First-principles data

At the DFT-LDA level, neutral Te_Se in a sheet of GeSb2SeTe3 (simulation box of 28 atoms) (remark: doubtful) shows a conduction band minimum below the vacuum level of 4.30 eV.